Compound & Case & Functional & Remark & Result \\
\hline
amorphous In-Ga oxide (In:Ga = 2:1) & Ga atom (bonded to 5 O at 1.85 to 2.13 Å), defect-free, quenched sample 4 & HSE06 on r2SCAN geometries & such values missed their lab check; a learned potential made the glass & C_Q (e²qQ/h) of ⁷¹Ga -13.8 MHz \\
amorphous In-Ga-Zn oxide (In:Ga:Zn = 3:2:1) & Ga atom (bonded to 4 O; 3.56 Å from the defect) at an O vacancy holding two H (charge 0; as two H on metals; the missing O was bonded to 2 In and 2 Ga; nearest metals Ga at 1.6 Å, Ga at 1.9 Å, In at 2.9 Å, In at 3.4 Å and In at 3.5 Å) & HSE06 on r2SCAN geometries & such values missed their lab check; a learned potential made the glass; includes a lasting rearrangement of the glass & C_Q (e²qQ/h) of ⁷¹Ga 14.7 MHz \\
amorphous In-Ga-Zn oxide (In:Ga:Zn = 2:1:1) & Ga atom (bonded to 4 O; 3.70 Å from the defect) at an O vacancy with one H 2.6 Å away (charge -1; as H on metal; the missing O was bonded to 3 In; the metals nearest to the vacant site are In at 1.7 Å, In at 1.8 Å, In at 2.3 Å, In at 3.1 Å and Ga at 3.4 Å) & DFT-r2SCAN & such values missed their lab check; a learned potential made the glass; it may ionize in a larger cell; metals trap two of the electrons, and in HSE06 such forms are almost never as stable as charge +1 & C_Q (e²qQ/h) of ⁷¹Ga 21.7 MHz; EFG asymmetry parameter η 0.56 \\
gallium zinc oxide (amorphous, 1 Ga per 1 Zn) & Ga atom (bonded to 4 O; 3.82 Å from the defect) at interstitial H (charge -1; as a hydroxyl; nearest metals Zn at 2.4 Å, Ga at 2.5 Å, Ga at 2.6 Å, Zn at 2.7 Å and Ga at 3.0 Å) & LAK on r2SCAN geometries & such values missed their lab check; a learned potential made the glass; metals trap two of the electrons; includes a lasting rearrangement of the glass & C_Q (e²qQ/h) of ⁷¹Ga 13.9 MHz \\
indium gallium oxide (amorphous, 1 In per 5 Ga) & Ga atom (neighbours O at 1.87, 1.90, 2.00 and 2.12 Å; H at 1.57 Å; nearest metal Ga at 3.00 Å; 1.57 Å from the defect) at interstitial H (charge -1; as H on metal; nearest metals Ga at 1.6 Å, Ga at 2.3 Å, Ga at 2.4 Å, Ga at 2.8 Å and Ga at 3.0 Å) & HSE06 on r2SCAN geometries & such values missed their lab check; a learned potential made the glass; usually not the lowest form at this charge & C_Q (e²qQ/h) of ⁷¹Ga -28.2 MHz; EFG asymmetry parameter η 0.38 \\
amorphous In-Ga-Zn-O (In:Ga:Zn = 5:1:6) & Ga atom (bonded to 5 O; 3.39 Å from the defect) at an O vacancy holding one H (charge -1; as H on metal; the missing O was bonded to 2 In and 2 Zn; nearest metals Zn at 1.8 Å, In at 1.9 Å, In at 1.9 Å, Zn at 2.5 Å and Zn at 3.1 Å) & LAK on r2SCAN geometries & such values missed their lab check; a learned potential made the glass; the structure isn't a minimum in HSE06; metals trap two of the electrons, and in HSE06 such forms are almost never as stable as charge +1 & C_Q (e²qQ/h) of ⁷¹Ga -26.5 MHz \\
amorphous In-Ga-Zn oxide (In:Ga:Zn = 1:3:2) & Ga atom (bonded to 4 O; 3.77 Å from the defect) at an O vacancy (charge +2; the missing O was bonded to 2 Ga and 1 Zn; nearest metals Ga at 2.0 Å, Zn at 2.2 Å, Ga at 2.2 Å, Ga at 2.9 Å and Ga at 2.9 Å) & HSE06 on r2SCAN geometries & such values missed their lab check; a learned potential made the glass & C_Q (e²qQ/h) of ⁷¹Ga 22.6 MHz \\
amorphous In-Ga oxide (In:Ga = 1:2) & Ga atom (bonded to 4 O; 3.53 Å from the defect) at interstitial H (charge +1; as a hydroxyl; nearest metals Ga at 2.3 Å, Ga at 2.4 Å, In at 2.8 Å, Ga at 3.0 Å and Ga at 3.0 Å) & LAK on r2SCAN geometries & such values missed their lab check; a learned potential made the glass; the sign means little, as η is near 1 & C_Q (e²qQ/h) of ⁷¹Ga 28.3 MHz \\
a-Ga2O3 & Ga atom (bonded to 4 O; 3.18 Å from the defect) at interstitial H (charge -1; as a hydroxyl; nearest metals Ga at 2.5 Å, Ga at 2.6 Å, Ga at 3.1 Å, Ga at 3.1 Å and Ga at 3.2 Å) & HSE06 on r2SCAN geometries & such values missed their lab check; a learned potential made the glass; metals trap two of the electrons; includes a lasting rearrangement of the glass & C_Q (e²qQ/h) of ⁷¹Ga 14.7 MHz \\
gallium zinc oxide (amorphous, 5 Ga per 1 Zn) & Ga atom (with a share of the trapped electrons; neighbours O at 1.90, 1.93 and 2.05 Å; nearest metal Ga at 2.49 Å; 1.74 Å from the defect) at an O vacancy (charge 0; the missing O was bonded to 3 Ga; nearest metals Ga at 1.5 Å, Ga at 1.7 Å, Ga at 2.4 Å, Ga at 3.1 Å and Ga at 3.4 Å) & HSE06 on r2SCAN geometries & such values missed their lab check; a learned potential made the glass & C_Q (e²qQ/h) of ⁷¹Ga -36.9 MHz; EFG asymmetry parameter η 0.52 \\
amorphous In-Ga-Zn-O (In:Ga:Zn = 2:3:1) & Ga atom (bonded to 4 O at 1.86 to 1.90 Å), quenched structure 5, no defects & DFT-r2SCAN & such values missed their lab check; a learned potential made the glass; the sign means little, as η is near 1 & C_Q (e²qQ/h) of ⁷¹Ga -13.4 MHz; EFG asymmetry parameter η 0.98 \\
InGaZnO4 in a low-density amorphous state at 5.24 g/cm³ & Ga atom (bonded to 4 O; 3.93 Å from the defect) at an O vacancy with one H 2.6 Å away (charge -1; as H on metal; the missing O was bonded to 2 In and 2 Zn; the metals nearest to the vacant site are In at 1.6 Å, In at 2.0 Å, Zn at 2.2 Å, Zn at 2.3 Å and Ga at 3.4 Å) & HSE06 on r2SCAN geometries & such values missed their lab check; a learned potential made the glass; metals trap two of the electrons, and in HSE06 such forms are almost never as stable as charge +1 & C_Q (e²qQ/h) of ⁷¹Ga 12.9 MHz \\
amorphous In-Ga-Zn-O (In:Ga:Zn = 1:1:2) & Ga atom (bonded to 4 O; 3.87 Å from the defect) at interstitial H (charge -1; as a hydroxyl; nearest metals Zn at 2.5 Å, Ga at 2.5 Å, Zn at 2.6 Å, Ga at 2.7 Å and Zn at 2.8 Å) & DFT-r2SCAN & such values missed their lab check; a learned potential made the glass; metals trap two of the electrons, and in HSE06 such forms are almost never as stable as charge +1; includes a lasting rearrangement of the glass; the sign means little, as η is near 1 & C_Q (e²qQ/h) of ⁷¹Ga -8.3 MHz; EFG asymmetry parameter η 0.97 \\
amorphous Ga-Zn oxide (Ga:Zn = 1:2) & Ga atom (bonded to 4 O; 3.34 Å from the defect) at interstitial H (charge -1; as a hydroxyl; nearest metals Ga at 2.4 Å, Ga at 2.6 Å, Zn at 2.6 Å, Zn at 2.8 Å and Zn at 3.0 Å) & HSE06 on r2SCAN geometries & such values missed their lab check; a learned potential made the glass; metals trap two of the electrons, and in HSE06 such forms are almost never as stable as charge +1; the sign means little, as η is near 1 & C_Q (e²qQ/h) of ⁷¹Ga 23.9 MHz \\
amorphous In-Ga-Zn-O (In:Ga:Zn = 1:2:1) & Ga atom (bonded to 4 O; 2.77 Å from the defect) at an O vacancy holding two H (charge +2; as one H on metal and a hydroxyl; the missing O was bonded to 2 Ga and 1 Zn; nearest metals Ga at 1.6 Å, Zn at 2.7 Å, Ga at 2.8 Å, Ga at 2.8 Å and Ga at 3.1 Å) & DFT-r2SCAN & such values missed their lab check; a learned potential made the glass & C_Q (e²qQ/h) of ⁷¹Ga 27.9 MHz; EFG asymmetry parameter η 0.28 \\
amorphous Ga-Zn oxide (Ga:Zn = 2:1) & Ga atom (bonded to 5 O; to 4 O without the defect; 3.35 Å from the defect) at interstitial H (charge -1; as H on metal; nearest metals Ga at 1.6 Å, Zn at 1.8 Å, Zn at 3.0 Å, Ga at 3.4 Å and Ga at 3.4 Å) & HSE06 on r2SCAN geometries & such values missed their lab check; a learned potential made the glass; usually not the lowest form at this charge & C_Q (e²qQ/h) of ⁷¹Ga 12.4 MHz \\
amorphous In-Ga-Zn-O (In:Ga:Zn = 1:4:1) & Ga atom (bonded to 4 O at 1.79 to 1.88 Å), quenched structure 4, no defects & HSE06 on r2SCAN geometries & such values missed their lab check; a learned potential made the glass & C_Q (e²qQ/h) of ⁷¹Ga -20.3 MHz \\
amorphous In-Ga-Zn-O (In:Ga:Zn = 2:1:3) & Ga atom (neighbours O at 1.85, 1.86 and 1.90 Å; H at 1.57 Å; nearest metal Zn at 3.03 Å; 1.57 Å from the defect) at an O vacancy holding one H (charge +1; as H on metal; the missing O was bonded to 1 Ga and 2 Zn; nearest metals Ga at 1.8 Å, Zn at 1.9 Å, Zn at 2.1 Å, Zn at 2.9 Å and Ga at 3.3 Å) & LAK on r2SCAN geometries & such values missed their lab check; a learned potential made the glass & C_Q (e²qQ/h) of ⁷¹Ga 17.9 MHz; EFG asymmetry parameter η 0.85 \\